With r²SCAN, we obtain for rock-salt MgS (space group Fm-3m) a crystal density of 2.66 g/cm3, an E$_{compound}$ − E$_{competing}$ phases of -842 meV per atom and a cohesive energy E$_{c}$ of 4.01 eV atom⁻¹. In the lab, it shows a density of 2.68 g/cm³ (cubic, 298 K) and a cohesive energy of 185 kcal/mol (six-coordinate structure).

With r2SCAN+D4, we obtain for P14 S6 (space group Cm) a crystal density of 2.04 g/cm3.

With r2SCAN+U, we obtain for F6 K1 Mn1 W1 (space group R3) a crystal density of 4.53 g/cm3.

With r2SCAN+rVV10, we obtain for Bi1 Na1 Sr1 (space group P$\bar{6}$2m) a crystal density of 5.37 g/cm3, an E$_{compound}$ − E$_{competing}$ phases of -76 meV per atom and a cohesive energy E$_{c}$ of 2.79 eV atom⁻¹.

Calculations on Al1 Ca1 Ge1 H1 (space group P3m1) with PBE yield a crystal density of 3.26 g/cm3, an E$_{compound}$ − E$_{competing}$ phases of 1 meV per atom and a cohesive energy E$_{c}$ of 3.29 eV atom⁻¹.

With rev-vdW-DF2, we obtain for mercury(II) chloride (space group Pnma) a crystal density of 5.47 g/cm3 and an E$_{compound}$ − E$_{competing}$ phases of -84 meV per atom. In the lab, it shows a density of 5.6 g/cm³ (orthorhombic, 298 K).

With r2SCAN+U, we obtain for lanthanum nickel manganite (space group C2/m) a crystal density of 6.95 g/cm3.

With r²SCAN, we obtain for Cr2 O6 Ti1 (space group P4$_{2}$/mnm) a crystal density of 4.69 g/cm3, a cohesive energy E$_{c}$ of 5.70 eV atom⁻¹ and a N(E$_{F}$) of 0.27 per eV per atom.

With r2SCAN+rVV10, we obtain for O4 Sc1 Tl5 (space group P2/c) a crystal density of 9.38 g/cm3, an E$_{compound}$ − E$_{competing}$ phases of 68 meV per atom and a cohesive energy E$_{c}$ of 4.16 eV atom⁻¹.

Calculations on C1 Mn2 O6 Pb1 (space group R$\bar{3}$) with r2SCAN+rVV10 yield a crystal density of 5.22 g/cm3, an E$_{compound}$ − E$_{competing}$ phases of 135 meV per atom and a cohesive energy E$_{c}$ of 5.17 eV atom⁻¹.

With r²SCAN, we obtain for Al1 Ga1 Gd1 (space group P6$_{3}$/mmc) a crystal density of 6.49 g/cm3, an E$_{compound}$ − E$_{competing}$ phases of 24 meV per atom, a cohesive energy E$_{c}$ of 4.12 eV atom⁻¹ and a N(E$_{F}$) of 0.39 per eV per atom.

With r²SCAN, we obtain for Bi2 Pb1 Rb2 Sr4 (space group I4/mmm) a crystal density of 4.49 g/cm3, an E$_{compound}$ − E$_{competing}$ phases of -12 meV per atom and a cohesive energy E$_{c}$ of 2.59 eV atom⁻¹.